reaction Ir(EtCp)(chd)* → Ir(cyclo[C(CHCH3)CHCHCHCH])(chd)* + H* on Ir(111) precovered with 5.0 O per nm², 1.61 nm² cell, chd: 1,3-cyclohexadiene; rev-vdW-DF2 (remark: this method missed its lab check on clean surfaces' barriers; any barrier to entering the layer is left out); apparent activation barrier, referenced to the gas-phase reactant: -0.67 eV